Simulation summary

Task: estimate the r2SCAN meta-GGA result for ordered Zr0.5Ti0.5S2 in P-4m2, #115 (at 16 GPa).
Answer: calculated smallest direct gap 0.518 eV

Task: estimate the LDA (VWN) result for Ru3Pt2 in P-3m1, #164.
Answer: calculated band gap 0.0 eV

Task: estimate the GFN1-xTB (tight binding) result for GeC11 in P-6m2.
Answer: lowest optical phonon at the zone centre (negative if imaginary) -934.4 cm⁻¹

Task: estimate the SevenNet-0 (machine-learned potential) result for PdNiCu4Ga4 in P4mm, #99 (remark: doubtful: it relaxed to a cell whose proportions differ from the given one's by over 8%; without LO-TO splitting).
Answer: top optical phonon 236 cm-1